First-principles data

L12 NiPt₃ (space group No. 221) by r2SCAN meta-GGA => cell volume per atom 14.3 A^3/atom
Sc5Tc2C7 (space group Cmmm) by r2SCAN meta-GGA => cell volume per atom 12.2 A^3/atom
LaSnO (space group No. 166) by HSE06 hybrid DFT => cell volume per atom 23.4 A^3/atom
trigonal Bi₂Ge₂Te₅ by r2SCAN+D4 => cell volume per atom 31.3 A^3/atom